With transition-state theory on HSE06-D3(BJ)//r2SCAN+rVV10, we obtain for the reaction O-H* + SiH3Me → O-SiH2Me* + H2 (SiH3Me = methylsilane) on methylated a-SiO₂ representing SiOCH, with surface densities of 2.8 nm⁻² for Si-CH₃ and 1.4 nm⁻² for OH (1.45 nm² periodic slab, gas held at 10 Pa) (remark: r2SCAN+rVV10 missed its lab check on sticking probabilities; one patch of a glass that a learned potential made; the slab may have a lower form) a log10 of the net rate per site in s⁻¹ at 150 °C, for this reaction in the absence of competing ones of -13.1, a log10 of the net rate per site in s⁻¹ at 250 °C, for this reaction in the absence of competing ones of -10.5, a log10 of the net rate per site in s⁻¹ at 350 °C, for this reaction in the absence of competing ones of -8.7 and a log10 of the net rate per site in s⁻¹ at 450 °C, for this reaction in the absence of competing ones of -7.3.